DFT results

| formula | space group | case | functional | remark | formation energy [eV per atom] | experiment |
|---|---|---|---|---|---|---|
| ordered GaTe0.5Se0.25S0.25 | P3m1 | - | PBE+D3(BJ) | - | -0.42 | - |
| BaPbTi2O6 | P4/mmm | - | DFT (PBEsol) | - | -2.83 | - |
| MgCu7O8 | Pm | - | DFT (r2SCAN) | doubtful: it includes the strain energy of another functional's geometry | -0.83 | - |
| TaW3 | Ama2 | - | optB88-vdW | - | 0.05 | - |
| MgAu4Sn | F-43m | - | optB88-vdW | doubtful: it includes the strain energy of another functional's geometry | -0.15 | - |
| IrPdNi2Si4 | Pm | - | DFT (PBEsol) | - | -0.63 | - |
| Ba2Ta2O7 | Fd-3m | - | DFT (PBE) | - | -2.92 | - |
| NbW2MoS8 | P-6m2 | - | rVV10 | - | -0.97 | - |
| B8 aluminum arsenide | - | - | PBE+D3(BJ) | - | -0.26 | AlAs (F-43m): formation enthalpy = -116.32 kJ/mol (298.15 K) |
| ordered AlP0.25As0.75 | Pmm2 | - | SevenNet-l3i5 (machine-learned potential) | - | -0.54 | - |
| InAlZnO4 | R3m | - | r2SCAN+D3(BJ)-ATM | - | -2.31 | - |
| ZrGeSi2O8 | Imm2 | - | DFT (PBEsol) | - | -2.55 | - |
| TiYSc2O6 | R32 | - | SCAN | doubtful: it includes the strain energy of another functional's geometry | -3.53 | - |
| W3TaGeSi7 | Cm | - | optB88-vdW | doubtful: it includes the strain energy of another functional's geometry | -0.12 | - |
| CdRuP2 | R3m | - | DFT (PBEsol) | - | 0.09 | - |
| ordered WTaGe1.5Si2.5 | Pm | - | DFT (r2SCAN) | - | -0.19 | - |
| SnZn4S5 | I-4m2 | - | DFT (PBEsol) | doubtful: it includes the strain energy of another functional's geometry | -0.66 | - |
| HfMoC | P31m | - | PET-MAD-S 1.6 (machine-learned potential) | - | -0.55 | - |
| Fe4CoPt5 | P4/mmm | - | AM05 | doubtful: it includes the strain energy of another functional's geometry | -0.18 | - |
| Ca2YTaF12 | C222 | - | DFT (LDA) | - | -4.07 | - |
| Pd4Co2Si3 | Amm2 | in the ferromagnetic phase | DFT (PBEsol) | - | -0.62 | - |
| SrAg4CdO4 | C2 | - | r2SCAN+rVV10 | doubtful: it includes the strain energy of another functional's geometry | -0.87 | - |
| ordered CdSe0.25Te0.75 | Pm | - | MACE-MPA-0+D3(BJ) (machine-learned potential) | - | -0.41 | - |
| Nb2Se5 | C2/m | - | DFT (PBE) | doubtful: it includes the strain energy of another functional's geometry | -0.41 | - |
| CdCu4O5 | Cm | - | DFT (PBE) | doubtful: it includes the strain energy of another functional's geometry | -0.49 | - |
| Ge2InGaTe5 | P3m1 | - | DFT (LDA) | doubtful: it includes the strain energy of another functional's geometry | -0.13 | - |
| Ru3IrO8 | P2/m | - | MACE-MPA-0 (machine-learned potential) | - | -1.12 | - |
| CaAl2Si2 | P-3m1 | - | DFT (PBEsol) | - | -0.31 | - |
| ZrPtSe2Te2 | P2/m | - | PET-OMAD-S (machine-learned potential) | doubtful: it includes the strain energy of another functional's geometry | -0.66 | - |
| In3PAsSb | Imm2 | - | SevenNet-0 (machine-learned potential) | - | -0.16 | - |
| MoSbS3 | P3m1 | - | rSCAN | doubtful: it includes the strain energy of another functional's geometry | -0.17 | - |
| ordered SnS0.5Se1.5 | P-3m1 | - | DFT (r2SCAN) | doubtful: it includes the strain energy of another functional's geometry | -0.12 | - |